First-principles data

Crystal	Space group	System	Theory	Wave-like tunneling fraction of the lattice thermal conductivity at room temperature from the Boltzmann transport equation in r2SCAN with the mass of one element altered [%]	Γ_4ph/Γ_total of heat-carrying phonons at room temperature (r2SCAN, BTE, mass of one element changed) [%]	Phonon mean free path at 50% cumulative lattice thermal conductivity at room temperature (BTE, r2SCAN, one element's mass changed) [nm]	a-axis lattice thermal conductivity κ_lat at room temperature with mass substitution on one element (r2SCAN, phonon BTE) [W m-1 K-1]	b-axis lattice thermal conductivity at room temperature (BTE, r2SCAN) with the atomic mass of one element changed [W m-1 K-1]	κ_ph ∥ c (300 K, phonon BTE, DFT-r2SCAN, modified mass for one element) [W m-1 K-1]
InGa2N3 (indium gallium nitride)	Cmc2_1	temperature: 300, mass of: In, mass: 69.7	Boltzmann equation in r2SCAN+rVV10, with In's mass set to 69.7	0.35	5.5	272.8	121.65	83.85	113.45
Zn2AuGaTe4 (zinc gold gallium telluride)	I-42m	temperature: 300, mass of: Au, mass: 107.9	Boltzmann equation in r2SCAN, with Au's mass set to 107.9	5.06	27.4	53.4	2.07	2.07	1.76
DyYO2S	P3m1	temperature: 300, mass of: Dy, mass: 88.9	Boltzmann equation in r2SCAN, with Dy's mass set to 88.9	1.00	3.0	63.3	18.00	18.00	12.98